Q: What does TASK on r2SCAN geometries give for Si3Ge (P-4m2) with N on 3.12% of the Ge sites (3.8×10²⁰ cm⁻³) (ordered alloy, periodic array of neutral dopants, at the undoped r2SCAN lattice, site symmetry m, no spin-orbit coupling) (remark: not checked against measurements; another form is close in energy, and other methods may prefer it)?
A: The conduction valley energy at k = 0.33·Z (from Γ) relative to the CBM in the undoped host is 0.254 eV.